cubic boron arsenide (1 1 0) in F-43m, #216, 5.1 Å thick; PBEsol+D3; workfunction: 5.38 eV
CaGa in Cmcm, (100) surface, 5.9 Å film; DFT (PBEsol); workfunction: 3.03 eV
4H-Ag in P63/mmc, (0001) surface, 7.3 Å film; DFT (PBE); workfunction: 4.46 eV [experimental value: Ag (phase not stated): work function = 4.43 eV (approximate, surface-state dependent, photoelectric effect)]
hafnium niobium titanium carbide HfNb3Ti2C6 in C2/m, #12, (1 0 0) facet, 19.9 Å thick; AM05; workfunction: 3.77 eV
RhCoAl2 in P4/mmm, (110) surface, 8.3 Å film; DFT (PBE); workfunction: 4.84 eV
Cu1 P3 Si2 (11-20) in P3m1, #156, 7.5 Å thick; DFT (PBE); workfunction: 4.85 eV
tantalum carbide, (110)-oriented film, ca. 8 Å thick, outermost tantalum exchanged for titanium; r2SCAN meta-GGA; workfunction: 3.67 eV
C1 N1 Nb2 (11-20) in P3m1, #156, 8.1 Å thick; DFT (PBE); workfunction: 3.86 eV
intermetallic SrBi3, (111)-oriented film, ca. 12 Å thick, outermost bismuth exchanged for tin; PBE+D3(BJ); workfunction: 3.43 eV
Mo3Sn in P63/mmc, (0001) surface, 4.7 Å film; PW91; workfunction: 4.89 eV
Al2Cd in I4/mmm, (100) surface, 9.1 Å film; DFT (PBE); workfunction: 3.90 eV
intermetallic CoCuAl2 (1 1 0) in P4/mmm, #123, 8.2 Å thick; vdW-DF-cx; workfunction: 4.83 eV